r2SCAN gives TaTiGe2Si2 (C2) an intrinsic resistivity at 300 K of 15.5 micro-ohm cm.
PBEsol predicts that HfIr4Al3 (P4/mmm) has an intrinsic resistivity at 300 K of 8.8 micro-ohm cm.